DFT results

SnMnZr (space group Pnma, orthorhombic) / r2SCAN / volume: 20.1 Å^3/atom
MnMoGe (space group Pnma, orthorhombic), double counting: fixed, bands: pbesol, kelvin: 600 / PBEsol+DMFT at 600 K with a fixed double counting, paramagnetic / band gap of the paramagnetic state from DMFT: 0.0 eV / largest long-time local moment (z component, paramagnetic DMFT): 2.55 Bohr magnetons / max. local √⟨m_z²⟩ (DMFT): 2.99 Bohr magnetons
Mg3FeInN4 (space group P1) / r2SCAN / volume: 12.8 Å^3/atom
Ni2K3SbO6 (space group C2/m, monoclinic) / r2SCAN+rVV10 / formation energy per atom: -1.60 eV atom⁻¹
Cs10CrO5N15F (space group P1, triclinic) / r2SCAN+rVV10 / formation energy per atom: -0.92 eV atom⁻¹
ReIn6O12 (space group R-3, rhombohedral) / r2SCAN / maximum local magnetic moment: 0.43 Bohr magnetons / magnetisation μ_0M: 0.00 T / energy of the lowest non-ferromagnetic order relative to the ferromagnetic state: -1 meV per magnetic atom
Sc3Si4Bi3 (space group P2/m, monoclinic) / r2SCAN+rVV10 / magnetic moment per atom: 0.00 μB per atom
(11-20) Cd5MnO11H7F2 surface (space group P3m1, trigonal), spin-paired calculation / r2SCAN+rVV10 / surface energy γ: 0.47 J/m²